* SrBi<sub>2</sub>O<sub>4</sub> (No. 12), Na<sub>Bi</sub> (site 2 of 2), 1 in 8: r2SCAN+rVV10 (remark: doubtful) M<sub>tot</sub> per cell 2 μB
* Ta<sub>2</sub>MoGa<sub>2</sub> (No. 127), (100) surface plane, 6.7 Å film: PBEsol+DMFT largest paramagnetic-state d-shell local moment at long times 0.138 μB, maximum equal-time d-shell moment 1.767 μB, QP mass enhancement 1.044
* ScOF (No. 92): rev-vdW-DF2 computed width of the largest electronic gap close to E<sub>F</sub> 4.229 eV, computed energy of the lowest unoccupied state relative to the highest occupied state 4.229 eV
* Mg3ZnGe2O8 (R-3m): vdW-DF-C09 mean atomic volume 10.3 Å³ per atom
* RuGaF6 (R-3), neutral Ru vacancy, 32-atom cell, from the pure elements: r2SCAN+rVV10 formation energy E<sub>f</sub> 3.85 eV
* A15 Mo3Si (Pm-3n), Sn substituting for Si, 1 in 8: PET-MAD-S 1.6 (machine-learned potential) substitutional energy 1.59 eV
* Zr<sub>2</sub>SbP (No. 194): SevenNet-l3i5 (machine-learned potential) mean atomic volume 21.4 Å³ per atom
* Ni<sub>2</sub>CuTe<sub>4</sub>S<sub>2</sub> (No. 8): LDA (remark: doubtful: it includes the strain energy of another functional's geometry) enthalpy of mixing ΔH<sub>mix</sub> from the C2/m end members Ni<sub>2</sub>CuTe<sub>6</sub> and Ni<sub>2</sub>CuS<sub>6</sub> 31.69 meV/atom
* Sc<sub>2</sub>S<sub>3</sub> (No. 70), Ru<sub>Sc</sub> (site 2 of 2), 1 in 16: HISS computed energy of the lowest unoccupied state relative to the highest occupied state 2.167 eV, M<sub>tot</sub> per cell 1 μB, maximum local spin moment 0.852 μB
* Nb<sub>5</sub>Bi (No. 12), Sb<sub>Bi</sub>, 1 in 4: HSE06 DOS within ~0.4 eV of E<sub>F</sub> 0.582 states/eV per atom
* CaMn2NP (Cmcm), (100) surface, 3.6 Å film: r²SCAN γ<sub>surf</sub> 1.32 J m-2
* LaY<sub>4</sub>Au<sub>5</sub> (No. 123), (110) surface plane, 5.0 Å film: r2SCAN+SOC (remark: doubtful: it includes the strain energy of another functional's geometry) γ<sub>surf</sub> 1.00 J m-2
* zinc-blende ZnS (F-43m): HSE06 computed width of the largest electronic gap close to E<sub>F</sub> 3.427 eV, computed energy of the lowest unoccupied state relative to the highest occupied state 3.427 eV [lab value: band gap 3.7 eV (sphalerite, 0 K)]
* La2Sb (P4/nmm), (101) surface, 8.2 Å film: v2-sregTM work function Φ 2.50 eV
* In<sub>3</sub>Ga<sub>3</sub>N<sub>5</sub>As (No. 156), P<sub>N</sub> (site 2 of 5), 1 in 20: r2SCAN50+SOC (remark: doubtful) computed width of the largest electronic gap close to E<sub>F</sub> 1.490 eV, computed energy of the lowest unoccupied state relative to the highest occupied state 1.490 eV
* RuRh<sub>3</sub>, (100) film, about 8 Å thick, with Os for the outermost Ru: PBEsol DOS within ~0.2 eV of E<sub>F</sub> 1.579 states/eV per atom
* Ti<sub>2</sub>Ge (No. 139): r2SCAN+SOC DOS within ~0.2 eV of E<sub>F</sub> 0.942 states/eV per atom
* Zr<sub>3</sub>RuRh<sub>2</sub> (No. 164), (10-10) surface plane, 11.9 Å film: PBEsol γ<sub>surf</sub> 1.94 J m-2
* W<sub>5</sub>Mo<sub>3</sub> (No. 123): r²SCAN unit-cell edge length a 3.162 Å, c-axis length 12.65 Å
* Sb2Se3 (P21/c), sheet, 2 layers: HSE06+D3(BJ) electron affinity χ 4.05 eV [lab value: Sb2Se3 (Pnma): electron affinity 4.15 eV]
* ScRh<sub>4</sub>Ga<sub>3</sub> (No. 47), neutral V<sub>Ga</sub> (next to 6 Ga and 8 Rh), 32-atom cell, from the pure elements: r²SCAN formation energy E<sub>f</sub> 1.64 eV
* Hf<sub>5</sub>TiC<sub>2</sub>N<sub>4</sub> (No. 12), Zr<sub>Hf</sub> (site 2 of 3), 10% Zr: rSCAN DOS within ~0.4 eV of E<sub>F</sub> 0.273 states/eV per atom
* Zr2Ti3VN8 (Cm): r2SCAN+D3(BJ) mean atomic volume 10.1 Å³ per atom
* Cs<sub>2</sub>MgBr<sub>2</sub>Cl<sub>2</sub> (No. 139): MACE-MPA-0+D3(BJ) (machine-learned potential) arithmetic mean of the Voigt and Reuss shear moduli 8.66 GPa, Hill-averaged Young's modulus 22.69 GPa, c<sub>11</sub> 37.02 GPa, c<sub>12</sub> 15.93 GPa, c<sub>13</sub> 10.21 GPa, c<sub>33</sub> 34.30 GPa
* Ba<sub>2</sub>CuGe<sub>3</sub> (No. 69), neutral Cu<sub>Ge</sub> (site 1 of 2), 24-atom cell: rev-vdW-DF2 DOS within ~0.4 eV of E<sub>F</sub> 0.475 states/eV per atom
* CaZn<sub>2</sub>GaSi (No. 119), (100) surface plane, 8.0 Å film: HSEsol work function Φ 4.06 eV
* Ru<sub>4</sub>Co<sub>5</sub> (No. 139): r²SCAN crystallographic density D<sub>x</sub> 10.53 g/cc, unit-cell edge length a 7.802 Å, c-axis length 3.622 Å, mean interatomic distance between ruthenium and its 12 nearest neighbouring atoms 2.598 Å
* InAlTe<sub>3</sub> (No. 160), Sn<sub>Al</sub>, 1 in 7: LDA (remark: doubtful: it includes the strain energy of another functional's geometry) substitutional energy 0.54 eV
* Pd<sub>4</sub>Fe<sub>3</sub>Pt<sub>5</sub>Co<sub>4</sub>Ni<sub>4</sub> (No. 107): PET-OMat-S (machine-learned potential) arithmetic mean of the Voigt and Reuss shear moduli 70.92 GPa, Hill-averaged Young's modulus 188.3 GPa, frequency of the highest optical mode at Γ in the computed cell 232.8 cm-1, enthalpy of mixing ΔH<sub>mix</sub> from the P4mm end members PdFe<sub>2</sub>CoNi and PdPt<sub>2</sub>CoNi -12.04 meV/atom, Poisson's ratio (Voigt–Reuss–Hill average) 0.328, longitudinal acoustic velocity (polycrystalline average) 4.640 km/s
* In<sub>2</sub>Ga<sub>3</sub>AlAs<sub>6</sub> (No. 115), Cd<sub>Ga</sub> (site 2 of 2), 1 in 6: r²SCAN unit-cell edge length a 4.116 Å, c-axis length 17.71 Å, mean dopant–neighbour distance over the 4 closest atoms 2.611 Å, volume change per atom 1.639 %
* ZrTi<sub>6</sub>Ge<sub>4</sub> (No. 166), (0001) surface plane, 21.1 Å film: HSE12s computed energy gap 0.00 eV
* YCoGa (No. 157), Hg<sub>Ga</sub>, 1 in 9: r²SCAN (remark: doubtful: the cells may differ in a second way, such as a distortion that only some of them made, so their differences needn't come from the stated change) substitutional energy 0.80 eV